Calculated properties

With PBE, we obtain for HfZr4O10 (I4/m) (biaxially strained by +1% in the (100) plane) a min. optical phonon freq. at Γ (imag. as negative) of 81.68 cm-1.